First-principles data

tetragonal Mg2ZnCdIn2 [P-4m2, No. 115]
functional: HSE06
remark: doubtful: the cell and its end members may not have kept one structure
ΔH_mix relative to MgZnIn (F-43m) and MgCdIn (F-43m): -3.386 meV per atom

cubic Mg4ZnCd3In4 [P-43m, No. 215]
functional: optB88-vdW
remark: doubtful: it includes the strain energy of another functional's geometry
ΔH_mix relative to MgZnIn (F-43m) and MgCdIn (F-43m): -1.267 meV per atom